First-principles data

- eta-AuSn₄ (Ccce): r2SCAN meta-GGA volumetric mass density 8.76 g/cm³, energy relative to the most stable decomposition products 85 meV/atom, E_coh 3.27 eV/atom, Fermi-level density of states 0.43 per eV per atom [experimental value: AuSn4 (η, PtSn4 type, Aea2): density 9.2 g/cm³]
- Ir₃Te₂Se₆ (R-3): r2SCAN meta-GGA volumetric mass density 9.11 g/cm³, energy relative to the most stable decomposition products 42 meV/atom, E_coh 4.04 eV/atom, Fermi-level density of states 0.38 per eV per atom
- Cu8GeS6 (Pmn21): r2SCAN meta-GGA volumetric mass density 5.40 g/cm³, energy relative to the most stable decomposition products 71 meV/atom, E_coh 3.76 eV/atom [experimental value: density 5.358 g/cm³ (α, orthorhombic, from X-ray cell)]
- SmRuH4 (Cmcm): HSE06+D3 volumetric mass density 7.88 g/cm³, energy relative to the most stable decomposition products -119 meV/atom